Tm on In's site in CuInSiS4 in I-4 was studied in r2SCAN with HSE06 band edges (remark: 4f levels left out), where its transition level above valence band (+1/0) equals 0.03 eV, its transition level below conduction band (+1/0) equals 2.69 eV, its transition level above valence band (0/-2) equals 2.63 eV and its transition level below conduction band (0/-2) equals 0.09 eV.

Within DD-RSH-CAM, O vacancy in Sr6Pd5O15 in C2 (site 4c at 0.14 0.85 0.85) is found to have a transition level above valence band (+1/0) of 1.43 eV, a transition level below conduction band (+1/0) of 2.31 eV, a transition level above valence band (0/-1) of 2.07 eV and a transition level below conduction band (0/-1) of 1.67 eV.

Within HSE06, a S_{i} center in ZnBe2S3 in Fdd2, orthorhombic is found to have a transition level above valence band (+2/+1) of 0.19 eV, a transition level below conduction band (+2/+1) of 3.91 eV, a transition level above valence band (+1/0) of 0.52 eV, a transition level below conduction band (+1/0) of 3.58 eV, a transition level above valence band (0/-2) of 3.44 eV and a transition level below conduction band (0/-2) of 0.66 eV.

Within r2SCAN with HSE06 band edges, a V_{Hf} center in Hf3SiO8 in I-42m, tetragonal (Wyckoff 4d, x = 0, y = 0.5, z = 0.25) (remark: further charges may be stable) is found to have a transition level above valence band (+1/0) of 1.42 eV, a transition level below conduction band (+1/0) of 4.90 eV, a transition level above valence band (0/-1) of 1.67 eV, a transition level below conduction band (0/-1) of 4.65 eV, a transition level above valence band (-1/-3) of 1.69 eV and a transition level below conduction band (-1/-3) of 4.63 eV.